Calculated properties

AgAu₂Al₆(0001) (space group P-3m1) by r2SCAN -> work function φ 4.1 eV
GaHf₃N₂(10-10) (space group P6₃/mmc) by r2SCAN -> work function φ 3.3 eV
Ta3Ni11Te2 (space group I4/mmm), (001) surface, no spin by r2SCAN -> work function φ 4.2 eV
Ta4WGe3 (space group I4/mcm), (111) surface by r2SCAN -> work function φ 4.3 eV
OsIr₂(111) (space group P4/mmm) by r2SCAN+rVV10 -> work function φ 5.1 eV
TaNiB(010) (space group Cmcm), treated as non-magnetic by r2SCAN -> work function φ 5.1 eV
Ti₂MoN₃(01-12) (space group P-3m1) by r2SCAN -> work function φ 3.1 eV
Y3Cd2Ga4Ge2 (space group P-3m1), (01-14) surface by r2SCAN -> work function φ 3.9 eV
TiNbCuZnGa₄(112) (space group P4/mmm) by r2SCAN -> work function φ 4.6 eV
Pt₂B(20-21) (space group P6₃/mmc) by r2SCAN -> work function φ 5.3 eV
PtGaSi(01-18) (space group R-3m) by r2SCAN -> work function φ 4.7 eV
ordered TiSe₁.₅S₀.₅(01-12) (space group R-3m) by r2SCAN -> work function φ 5.8 eV
LuHfN₂(10-17) (space group R-3m) by r2SCAN -> work function φ 2.8 eV
HfNiAl(110) (space group Imma), treated as non-magnetic by r2SCAN -> work function φ 3.8 eV
ZrMnAl(100) (space group Cmcm) by r2SCAN -> work function φ 4.1 eV
RaAcS2 (space group I41/amd), (105) surface by r2SCAN -> work function φ 1.7 eV
Sc3IrO (space group Cmcm), (130) surface by r2SCAN -> work function φ 3.6 eV
Hf4Hg3TlN2 (space group P-3m1), (0001) surface by r2SCAN -> work function φ 4.5 eV
ZrSn₂(100) (space group Fddd) by r2SCAN -> work function φ 4.4 eV
Ru₄ZnGeSi₃(010) (space group Cmcm) by r2SCAN -> work function φ 4.0 eV
Hf2ReCo (space group Fm-3m), (111) surface by r2SCAN -> work function φ 3.6 eV
HfCu2 (space group I4/mmm), (110) surface by r2SCAN -> work function φ 4.3 eV
Sr₃La₄Ge₁₃(010) (space group Cmcm) by PBEsol -> work function φ 2.2 eV
HoScOs₄(10-10) (space group P6₃mc) by r2SCAN -> work function φ 3.4 eV